Computed values

| Crystal | Case | Theory | Remark | ΔE = E$_{final}$ − E$_{initial}$ [eV] |
|---|---|---|---|---|
| a regular Ge-O bond near the interface of GeO2 on Ge(001) | 1.4 Å into the amorphous GeO2 from interface 1, total charge 0, reaction: among the atoms of Ge-O + H2O, a step that breaks Ge-O and O-H and forms Ge-O and O-H | RPBE | one path at one site in one model; not checked against measurements | 0.46 |
| an O vacancy near the interface of SiO2 on the polar faces of 4H-SiC | 1.2 Å into the amorphous SiO2 from interface 2, the C face, (000-1), of 4H-SiC against SiO2, total charge 0, reaction: among the atoms of Si-Si + H2, a step that breaks H-H and forms Si-H and Si-H | r²SCAN+rVV10 | one path at one site in one model; not checked against measurements | -1.98 |
| near-interfacial As-centered dangling bond (back-bond atoms: 2 Ga) in Al$_{2}$O$_{3}$-covered, As-terminated GaAs(001) | 0.7 Å into the GaAs from interface 1, the upper As-terminated (001) face of GaAs against Al2O3, total charge 0, reaction: among the atoms of As-H + HF, a step that breaks As-H and F-H and forms As-As and H-H | HISS | one path at one site in one model; the start was held apart, and is no minimum; not checked against measurements | -1.41 |
| regular bond between Si and O near the interface of nitrided SiO$_{2}$/Si(001) | 0.9 Å into the amorphous SiO2 from interface 1, total charge 0, reaction: among the atoms of Si-O + HF, a step that breaks F-H and forms Si-F and O-H | RPBE | one path at one site in one model; not checked against measurements | 1.26 |